compound & space group & theory & screening wave vector [Å⁻¹] \\
\hline
AlCd$_2$LiS$_4$ & I$\bar{4}$2m & a fit to the RPA's screening (on r²SCAN's bands) & 1.23 \\
CaSrLi$_2$H$_6$ & R32 & a fit to the RPA's screening (on r²SCAN's bands) & 1.25 \\